compound; system; functional; remark; chain tilt angle from the surface normal [degrees]
pristine Au(111); ordered monolayer of the sulfonic acid C6H6O3S (R-SO3H → RSO3* + ½ H2, R = phenyl), surface density 3.43 molecules per nm², 1 in each cell; rev-vdW-DF2; "this kind of calculation missed its lab check; such tilts were far too large; without the herringbone reconstruction"; 1
clean hexagonal La₂O₃(0001); ordered monolayer of the carboxylic acid C11H5F17O2 (R-COOH → RCOO* + H*, R = 1H,1H,2H,2H-perfluorodecyl, H* on a surface anion), surface density 2.49 molecules per nm², 1 in each cell; rev-vdW-DF2; "this kind of calculation missed its lab check; such tilts were far too large; includes a rearrangement of the surface"; 52
pristine Ag(111); ordered monolayer of the phosphonic acid C8H19O3P (R-PO(OH)2 → RPO3* + H2, R = octyl), surface density 3.47 molecules per nm², 1 in each cell; rev-vdW-DF2; "this kind of calculation missed its lab check; such tilts were far too large"; 51
pristine (101̄0) face of GaN; ordered monolayer of the amine C10H6F17N (R-NH2 → RNH2*, R = 1H,1H,2H,2H-perfluorodecyl), surface density 3.04 molecules per nm², 1 in each cell; rev-vdW-DF2; "this kind of calculation missed its lab check; such tilts were far too large; protons moved, so the layer isn't quite the equation's product"; 36
pristine Ni(111); ordered monolayer of the carboxylic acid C7HF5O2 (R-COOH → RCOO* + ½ H2, R = pentafluorophenyl), surface density 2.75 molecules per nm², 1 in each cell; rev-vdW-DF2; "this kind of calculation missed its lab check; such tilts were far too large"; 6
bare rutile GeO₂(110); ordered monolayer of the carboxylic acid C7H6O2 (R-COOH → RCOO* + H*, R = phenyl, H* on a surface anion), surface density 2.8 molecules per nm², 1 in each cell; rev-vdW-DF2; "this kind of calculation missed its lab check; sensitive to the slab's thickness; such tilts were far too large"; 13
pristine (100) face of TiC; ordered monolayer of the thiol C18H38S (R-SH → RS* + ½ H2, R = octadecyl), surface density 5.36 molecules per nm², 1 in each cell; rev-vdW-DF2; "this kind of calculation missed its lab check; such tilts were far too large"; 24
bare AlN(10-10); ordered monolayer of the sulfonic acid C18H38O3S (R-SO3H → RSO3* + H*, R = octadecyl, H* on a surface anion), 3.24 molecules per nm², 1 per cell; rev-vdW-DF2; "this kind of calculation missed its lab check; such tilts were far too large"; 51
bare tetragonal SrTiO3(001), SrO-ended; ordered monolayer of the alcohol C10H5F17O (R-OH → RO* + H*, R = 1H,1H,2H,2H-perfluorodecyl, H* on a surface anion), surface density 3.3 molecules per nm², 1 in each cell; rev-vdW-DF2; "this kind of calculation missed its lab check; such tilts were far too large"; 40
bare Mo(110); ordered monolayer of the thiol C7H8S (R-SH → RS* + ½ H2, R = benzyl), 3.58 molecules per nm², 1 per cell; rev-vdW-DF2; "this kind of calculation missed its lab check; such tilts were far too large"; 63
pristine Al(111); ordered monolayer of the carboxylic acid C7H6O2 (R-COOH → RCOO* + ½ H2, R = phenyl), surface density 3.63 molecules per nm², 1 in each cell; rev-vdW-DF2; "this kind of calculation missed its lab check; such tilts were far too large"; 4
pristine Pt(111); ordered monolayer of the carboxylic acid C19H38O2 (R-COOH → RCOO* + ½ H2, R = octadecyl), surface density 3.75 molecules per nm², 1 in each cell; rev-vdW-DF2; "this kind of calculation missed its lab check; such tilts were far too large"; 50
pristine Re(0001); ordered monolayer of the carboxylic acid C5H10O2 (R-COOH → RCOO* + ½ H2, R = butyl), surface density 5.08 molecules per nm², 1 in each cell; rev-vdW-DF2; "this kind of calculation missed its lab check; such tilts were far too large"; 33
pristine Cu(110); ordered monolayer of the carboxylic acid C11H5F17O2 (R-COOH → RCOO* + ½ H2, R = 1H,1H,2H,2H-perfluorodecyl), surface density 2.79 molecules per nm², 1 in each cell; rev-vdW-DF2; "this kind of calculation missed its lab check; such tilts were far too large"; 49
pristine m-ZrO₂(001); ordered monolayer of the alcohol C10H5F17O (R-OH → RO* + H*, R = 1H,1H,2H,2H-perfluorodecyl, H* on a surface anion), surface density 1.86 molecules per nm², 1 in each cell; rev-vdW-DF2; "this kind of calculation missed its lab check; such tilts were far too large; the reference surface relaxed to a lower form"; 67